First-principles data

InGaSe2 [R3m], sheet, 3 layers / HSE06@PBE (remark: doubtful) / IP: 5.51 eV
zirconium tribromide [P6_3/mcm, No. 193], Ti atom occupying a Zr lattice site (TiZr), 1/6 substitution / PBE+D3(BJ) (remark: doubtful: the average over energy may be far from the value at the Fermi level itself, and can even change the other way) / average DOS within approximately ±0.4 eV of the Fermi level: 0.309 states/eV per atom / spin polarization around the Fermi energy: 32.23 %
L12 Fe3Ga, (111)-oriented surface, slab thickness = 4.2 Å / DFT (PBE) / nearest-neighbor distance averaged over all atoms: 2.457 angstrom / film thickness (nucleus to nucleus): 2.728 angstrom / smallest interatomic separation: 2.400 angstrom
yttrium tantalate [P2_1, No. 4] / DFT (LDA) / orientationally averaged effective hole mass (harmonic average): 1.808 mₑ
Mg3SSeTe [Imm2], Cl substituting for S, 1 in 5 / MACE-MPA-0 (machine-learned potential) / substitutional energy: 0.28 eV
Sn2Si4C3Ge3 [Cm] / PET-OMat-S (machine-learned potential) / elastic Debye temperature θD: 363.0 K
GaSe [P-6m2], sheet, 2 layers / DFT (LDA) / electron affinity χ: 4.07 eV; vs measured: GaSe (phase not stated): electron affinity = 3.35 eV
NbWSe4 [P-6m2, No. 187], neutral W on the Se site (WSe) (next to 3 Nb), 24-atom host supercell, chemical potentials taken from the elemental phases / MACE-MPA-0 (machine-learned potential) (remark: doubtful: it includes the strain energy of another functional's geometry) / ΔEf: 5.37 eV